Computed values

Formula, Symmetry, Case, Method, Remark, Result
rutile TiO2, No. 136, "Ir incorporated on the Ti sublattice, net spin 2 μB at charge +1 and 1 μB at charge 0", DFT (r2SCAN), depends on the cell's size; such energies were too low in their lab check, "photon energy of vertical emission on electron capture at charge +1, if radiative 0.63 eV; Franck-Condon photoionization energy for electron release from charge 0 1.81 eV"
alpha-Al2O3, R-3c, "Te on O's site, net spin 1 μB at charge +3 and 0 μB at charge +2, in a metastable form at charge +3", hybrid DFT (HSE06), one charge is never the lowest (negative U); such energies were too low in their lab check, "photon energy of vertical emission on electron capture at charge +3, if radiative 4.60 eV; Franck-Condon photoionization energy for electron release from charge +2 7.24 eV; vertical luminescence energy for valence-band hole capture, initial defect charge +2 0.87 eV; vertical photoionization energy for hole emission from charge state +3 3.51 eV"
zircon-type HfSiO4, -, "Ge incorporated on the Hf sublattice, net spin 1 μB at charge -1 and 0 μB at charge -2", HISS, one charge is never the lowest (negative U); such values missed their lab check, "photon energy of vertical emission on electron capture at charge -1, if radiative 1.99 eV; Franck-Condon photoionization energy for electron release from charge -2 5.19 eV; vertical luminescence energy for valence-band hole capture, initial defect charge -2 3.02 eV; vertical photoionization energy for hole emission from charge state -1 6.22 eV"
monoclinic HfO2, No. 14, "complex of a Hf vacancy and W incorporated on the Hf sublattice, net spin 1 μB at charge -1 and 0 μB at charge -2", HISS, one charge is never the lowest (negative U); the host also self-traps holes; such values missed their lab check, "vertical luminescence energy for valence-band hole capture, initial defect charge -2 0.46 eV; vertical photoionization energy for hole emission from charge state -1 3.82 eV"
β-Ga2O3, C2/m, "Mg on Ga's site next to a vacancy of Ga, on the Ga site with 4 O neighbours at a mean 1.84 Å and the Ga site with 6 O neighbours at a mean 2.00 Å, net spin 2 μB at charge -2 and 1 μB at charge -3, in a metastable form at charge -2", DFT (r2SCAN), the pair isn't bound at some charges; an unsure charge correction; its two charges lie on unlike sites; such energies were too low in their lab check, "photon energy of vertical emission on electron capture at charge -2, if radiative 0.87 eV; Franck-Condon photoionization energy for electron release from charge -3 2.52 eV"
3C-SiC, -, "Cr incorporated on the Si sublattice, net spin 1 μB at charge +1 and 2 μB at charge 0", HISS, such values missed their lab check, "photon energy of vertical emission on electron capture at charge +1, if radiative 2.29 eV; vertical photoionization energy for hole emission from charge state +1 0.47 eV"
wurtzite GaN, -, "complex of a N vacancy and Fe incorporated on the Ga sublattice, net spin 5 μB at charge +3 and 4 μB at charge +2, in a metastable form at charge +2", HISS, such values missed their lab check, "photon energy of vertical emission on electron capture at charge +3, if radiative 2.34 eV; vertical photoionization energy for hole emission from charge state +3 1.72 eV"
diamond cubic Si, -, "complex of Bi on a lattice site and Bi on a lattice site, net spin 0 μB at charge +2 and 1 μB at charge +1", DD-r2SCAN, one charge is never the lowest (negative U); the pair isn't bound at some charges; such values missed their lab check, "photon energy of vertical emission on electron capture at charge +2, if radiative 0.37 eV; Franck-Condon photoionization energy for electron release from charge +1 0.41 eV; vertical luminescence energy for valence-band hole capture, initial defect charge +1 0.74 eV; vertical photoionization energy for hole emission from charge state +2 0.78 eV"
bixbyite In2O3, No. 206, "As incorporated on the O sublattice, net spin 0 μB at charge +5 and 1 μB at charge +4, in a metastable form at charge +5", HISS, it has rearranged away from the named sites; one charge is never the lowest (negative U); an unsure charge correction; the host also self-traps holes; such values missed their lab check, "vertical luminescence energy for valence-band hole capture, initial defect charge +4 0.27 eV"
cubic Y2O3, -, "Y vacancy, on the Y site with 6 O neighbours at a mean 2.28 Å, net spin 1 μB at charge 0 and 0 μB at charge -1", DFT (r2SCAN), one charge is never the lowest (negative U); the host also self-traps holes; such energies were too low in their lab check, "vertical luminescence energy for valence-band hole capture, initial defect charge -1 0.21 eV; vertical photoionization energy for hole emission from charge state 0 2.66 eV"
hexagonal La2O3, -, "Sn incorporated on the La sublattice, net spin 1 μB at charge -2 and 0 μB at charge -3", DFT (r2SCAN), one charge is never the lowest (negative U); the same atoms are lower as another defect; the host also self-traps holes; such energies were too low in their lab check, "vertical luminescence energy for valence-band hole capture, initial defect charge -3 2.71 eV"
wurtzite AlN, No. 186, "Mn incorporated on the Al sublattice, net spin 2 μB at charge +2 and 3 μB at charge +1", DFT (r2SCAN), such energies were too low in their lab check, "photon energy of vertical emission on electron capture at charge +2, if radiative 3.50 eV; vertical photoionization energy for hole emission from charge state +2 1.41 eV"